First-principles data

At the r²SCAN level, rhombohedral SrGeF (R-3m, #166) (at 600 K) shows a median free path (heat carriers) of 11 nm, a median speed (heat carriers) of 2.4 km/s and a median lifetime (heat carriers) of 4.3 ps.
At the r²SCAN and r²SCAN+rVV10 level, rhombohedral LaAgSeS (R-3m, #166) shows a highest polar longitudinal frequency of 298 cm-1.
According to r²SCAN + SOC, electrons in tetragonal NaCuO (sodium copper oxide) (I4/mmm, #139) has a Seebeck coefficient at 300 K (doping 1e+18 per cm³) of -518 μV/K, a Seebeck coefficient at 300 K (doping 1e+19 per cm³) of -326 μV/K, a Seebeck coefficient at 300 K (doping 1e+20 per cm³) of -169 μV/K and a Seebeck coefficient at 300 K (doping 1e+21 per cm³) of -53 μV/K.
According to HSE06 + SOC, electrons in orthorhombic Pd3S (palladium sulfide) (Cmcm, #63) has a Seebeck coefficient at 900 K (doping 1e+18 per cm³) of 1 μV/K, a Seebeck coefficient at 900 K (doping 1e+19 per cm³) of 0 μV/K, a Seebeck coefficient at 900 K (doping 1e+20 per cm³) of -1 μV/K and a Seebeck coefficient at 900 K (doping 1e+21 per cm³) of -14 μV/K.